We ran r²SCAN+rVV10 on the band of the O-H stretch of weakly hydrogen-bonded OH bonded to Hf and Si (one mode per cell) at the reacting site after the step O-H* + O-Hf(OH)3* → (O)2Hf(OH)2* + H2O (earlier: HfCl4 binds at O-H and loses Cl as HCl, then H2O replaces the grafted group's Cl with OH, releasing HCl (three times)) on amorphous SiO2 with 4.1 OH per nm² (1.5 nm² cell) (remark: one small patch, and a learned potential made the glass; the product may have lower forms) and found that its mean length of the stretching bonds is 0.969 Å, its Cartesian force constant between the bond's two atoms (along the bond) is 45.9 eV/Å² and its hydrogen-bond length from H to O is 2.55 Å.